First-principles data

According to r2SCAN+D4, a 2D form of S2Si (bilayer, one layer rotated by 180°, S over deeper-lying S) has a calculated direct gap Eg,dir of 2.339 eV.
According to GLLB-SC, a 2D form of PbSeTeZn (parallel-stacked bilayer, Se on top of Zn) has a calculated direct gap Eg,dir of 1.712 eV.
According to HSE06+D3, a 2D form of SeTe2 (two monolayers stacked with a 180° twist, tellurium above tellurium) has a calculated direct gap Eg,dir of 0.991 eV and a bilayer E_bind per unit area of 0.227 J/m^2.
At the vdW-DF-cx level, a 2D form of FI2La (bilayer, 0° twist, I atop I) shows a calculated direct gap Eg,dir of 2.600 eV.
According to HISS, a 2D form of Mg2Ga2S5 (magnesium gallium sulfide) (two monolayers stacked with a 180° twist, sulfur above sulfur) has a calculated direct gap Eg,dir of 2.999 eV.
According to DFT-LDA, a sheet of Ga2TeSe (two layers, turned 180°, Se over a hollow) has a calculated direct gap Eg,dir of 0.841 eV.
At the evGW0@PBEsol level, a 2D form of Ca2In2S5 (calcium indium sulfide) (two monolayers stacked with a 180° twist, sulfur above sulfur) shows a calculated direct gap Eg,dir of 2.391 eV.
At the HISS level, a 2D form of GeP (bilayer, 0° twist, P atop P) shows a calculated direct gap Eg,dir of 3.018 eV.
According to DFT-LDA, a sheet of VSe2H (two layers, turned 180°, Se over H) has a calculated direct gap Eg,dir of 1.716 eV.
At the rev-vdW-DF2 level, a 2D form of STeW (bilayer, 180° twist, S on top of Te) (remark: doubtful: the gap is so narrow that the bands may be crossed or inverted) shows a calculated direct gap Eg,dir of 0.384 eV.
According to HSE06 hybrid DFT, a sheet of Pb2Bi2S5 has a calculated direct gap Eg,dir of 1.440 eV.
At the DFT-LDA level, a 2D form of CdBr2 (cadmium bromide) (two monolayers stacked with a 180° twist, bromine above bromine) shows a calculated direct gap Eg,dir of 3.028 eV.
According to DFT-LDA, a 2D form of CaIMgSb (parallel-stacked bilayer, I on top of Ca) has a calculated direct gap Eg,dir of 1.910 eV.
According to HSE06+D3, a 2D form of AlGaSSe (parallel-stacked bilayer, Se on top of S) has a calculated direct gap Eg,dir of 2.941 eV and a bilayer E_bind per unit area of 0.138 J/m^2.
At the HSE12 level, a 2D form of At2Pb (bilayer, one layer rotated by 180°, At over deeper-lying At) shows a calculated direct gap Eg,dir of 2.772 eV.
At the HISS level, a 2D form of BSe (parallel-stacked bilayer, Se on top of B) shows a calculated direct gap Eg,dir of 4.489 eV.